DFT results

| formula | case | method | remark | change in total energy per cell when the adsorbate-free film takes up H2O (negative if stabilizing) [eV] |
|---|---|---|---|---|
| isolated slab with 8 metal-atom layers built from bulk ferroelectric Pca21 HfO2 in the (101) orientation | polarization along c, per 36 Å² cell: 1 H2O on each side, 1 H⁺ removed from the positive side and added to the negative side | r²SCAN+rVV10 | not checked against measurements; the bare film is only metastable | -5.702 |